First-principles data

[LDA] Mo2SSe2Te (space group C2/m, no. 12) (remark: doubtful: it includes the strain energy of another functional's geometry): formation energy per atom = -0.66 eV/atom